Crystal  Symmetry  Case  Method  Result
monoclinic Pd3Au2Sn  P2/m, monoclinic  -  AM05  DOS within ~0.4 eV of EF 0.330 states/eV per atom
monoclinic tin sesquisulfide (Sn2S3)  C2/m, monoclinic  -  HSE06 hybrid DFT  DOS within ~0.4 eV of EF 0.315 states/eV per atom
monoclinic Ta4NiIr7  C2/m, monoclinic  -  r2SCAN+rVV10  DOS within ~0.4 eV of EF 0.534 states/eV per atom; energy of mixing ΔE_mix (reference states: TaIr2 and TaNi2, both in space group Cmmm) -10.17 meV/atom
tetragonal ordered IrCo2Al0.5Ga2.5  I4/mmm, tetragonal  -  r2SCAN meta-GGA  DOS within ~0.4 eV of EF 0.349 states/eV per atom; degree of spin polarisation around EF 19.99 %; highest spin magnetic moment among all atomic sites 0.711 μB
TaMoC2  P-6  -  SOGGA  DOS within ~0.4 eV of EF 0.402 states/eV per atom
Ca4Zn2Ni3Ru  Cm  -  DFT (PBEsol)  DOS within ~0.4 eV of EF 0.616 states/eV per atom; isotropic shear modulus μ (Hill approximation) 31.34 GPa; E_Hill 81.97 GPa; highest Γ-point phonon frequency of the simulation cell 230.8 cm⁻¹; energy of mixing ΔE_mix (reference states: Ca2ZnNi2 and Ca2ZnRu2, both in space group Immm) 15.84 meV/atom; Poisson's ratio from the Hill-averaged bulk and shear moduli 0.308
AlCu  P21/m  -  BEEF-vdW  DOS within ~0.4 eV of EF 0.276 states/eV per atom
tetragonal ordered V4Mo0.5W0.5Al  I4/mmm, tetragonal  -  HISS  DOS within ~0.4 eV of EF 0.588 states/eV per atom; energy of mixing ΔE_mix (reference states: V4MoAl and V4WAl, both in space group P4/mmm) 1.623 meV/atom
monoclinic LaYRh2  Pm, monoclinic  -  HSE06 hybrid DFT  DOS within ~0.4 eV of EF 0.326 states/eV per atom; highest Γ-point phonon frequency of the simulation cell 151.2 cm⁻¹; energy of mixing ΔE_mix (reference states: LaRh and YRh, both in space group Cmcm) 8.411 meV/atom
orthorhombic ordered LaRuSi0.5Ge0.5  Imma, orthorhombic  -  HSE06 hybrid DFT  DOS within ~0.4 eV of EF 0.563 states/eV per atom; isotropic shear modulus μ (Hill approximation) 44.02 GPa; E_Hill 109.2 GPa; highest Γ-point phonon frequency of the simulation cell 356.2 cm⁻¹; energy of mixing ΔE_mix (reference states: LaRuGe and LaRuSi, both in space group P4/nmm) -0.336 meV/atom; Poisson's ratio from the Hill-averaged bulk and shear moduli 0.240
orthorhombic ZrPd2  Fmmm, orthorhombic  -  DFT (PBEsol)  DOS within ~0.4 eV of EF 0.560 states/eV per atom; highest Γ-point phonon frequency of the simulation cell 202.8 cm⁻¹
cubic Nb3Pd  Pm-3n, cubic  -  SCAN  DOS within ~0.4 eV of EF 1.083 states/eV per atom
cubic titanium disulfide (TiS2)  Pa-3, cubic  -  r2SCAN+rVV10  DOS within ~0.4 eV of EF 0.537 states/eV per atom
HfZrMoN3  P-6m2  -  DFT (PBEsol)  DOS within ~0.4 eV of EF 0.538 states/eV per atom; isotropic shear modulus μ (Hill approximation) 110.6 GPa; E_Hill 294.7 GPa; C11 473.9 GPa; C12 175.1 GPa; C13 211.0 GPa
cubic ordered Mo0.75W0.25  Pm-3n, cubic  -  vdW-DF3-opt2  DOS within ~0.4 eV of EF 0.642 states/eV per atom
orthorhombic Mg2LaZn2  Fmmm, orthorhombic  -  DFT (PBEsol)  DOS within ~0.4 eV of EF 0.794 states/eV per atom
tetragonal Lu10CuAu  I4/mmm, tetragonal  -  r2SCAN meta-GGA  DOS within ~0.4 eV of EF 1.204 states/eV per atom
trigonal Hf2SnNbSe8  P3m1, trigonal  -  MS1  DOS within ~0.4 eV of EF 0.215 states/eV per atom
Ag6BiSb  Pmm2  -  HSE06 hybrid DFT  DOS within ~0.4 eV of EF 0.201 states/eV per atom; highest Γ-point phonon frequency of the simulation cell 128.0 cm⁻¹; energy of mixing ΔE_mix (reference states: Ag3Sb and Ag3Bi, both in space group Pmmn) 3.708 meV/atom
Ti2Mo2S5Te3  P3m1  +1.5% uniaxial strain along [1-100]  DFT-LDA  DOS within ~0.4 eV of EF 0.481 states/eV per atom
cubic SrCu5  F-43m, cubic  -  HSE06 hybrid DFT  DOS within ~0.4 eV of EF 0.418 states/eV per atom; highest Γ-point phonon frequency of the simulation cell 229.8 cm⁻¹
monoclinic Zr2HfNbSe8  C2/m, monoclinic  -  optPBE-vdW  DOS within ~0.4 eV of EF 0.365 states/eV per atom
monoclinic ordered Hf3Ta0.5Nb0.5Al2  C2/m, monoclinic  -  vdW-DF-cx  DOS within ~0.4 eV of EF 0.803 states/eV per atom
BaSrWAlO6  F-43m  -  DFT (PBEsol)  DOS within ~0.4 eV of EF 0.422 states/eV per atom; isotropic shear modulus μ (Hill approximation) 103.7 GPa; E_Hill 262.0 GPa; highest Γ-point phonon frequency of the simulation cell 810.0 cm⁻¹; energy of mixing ΔE_mix (reference states: Ba2WAlO6 and Sr2WAlO6, both in space group Fm-3m) 7.221 meV/atom; Poisson's ratio from the Hill-averaged bulk and shear moduli 0.263